Calculated properties

amorphous HfO2 with 6.7 OH per nm², reaction Hf(NMe2)4 → HfC8H24N4(H)* (in which the surface's O-H bond parts, with what it took from the surface in brackets; Hf(NMe2)4 = tetrakis(dimethylamido)hafnium) at a full inhibitor layer of 1-octanethiol (bound by OctSH + OH* → C8H17S* + H2O; 4.2 per nm²), less one molecule per cell,, 1.19 nm² cell
functional: optB88-vdW//r2SCAN+rVV10
remark: not checked against measurements; one patch of a glass that a learned potential made
E(adsorbed products) − E(separated reactants): -1.88 eV

bare Mo(110), reaction Si(OH)(OtBu)3 → Si(OtBu)3* + OH* (Si(OH)(OtBu)3 = tris(tert-butoxy)(hydroxy)silane) at a full inhibitor layer of (dimethylamino)trimethylsilane (bound by SiMe3(NMe2) → SiC5H14N* + ½ H2; 2.0 per nm²), less one molecule per cell,, 1.54 nm² cell
functional: rev-vdW-DF2//r2SCAN+rVV10
remark: not checked against measurements
E(adsorbed products) − E(separated reactants): -1.00 eV

methylated amorphous SiO2 (a model of SiOCH), with 2.8 Si-CH3 and 1.4 OH per nm², carrying the product of O-H* + Mo(MeCp)(CO)2(NO) → O-Mo(CO)2(NO)* + MeCpH, reaction Mo(CO)2(NO)* + H2 → Mo(CO)(NO)(H2)* + CO, 1.45 nm² supercell
functional: optB88-vdW//r2SCAN+rVV10
remark: not checked against measurements; one patch of a glass that a learned potential made; the slab may have a lower form
E(adsorbed products) − E(separated reactants): 1.30 eV
reaction energy including product desorption, relative to the separated reactants: 1.42 eV
byproduct desorption energy, E_des: 0.12 eV

clean copper (111) surface, reaction [C5H4N]* + Ru(PhEt)(Et-chd) → [C5H4N]Ru(PhEt)* + Et-chd (Ru(PhEt)(Et-chd) = (1-ethyl-1,4-cyclohexadiene)(ethylbenzene)ruthenium) at a full inhibitor layer of pyridine (bound by pyridine → C5H4N* + ½ H2; 4.7 per nm²), less one molecule per cell,, 1.48 nm² supercell
functional: optB88-vdW//r2SCAN+rVV10
remark: not checked against measurements
reaction energy including product desorption, relative to the separated reactants: 0.19 eV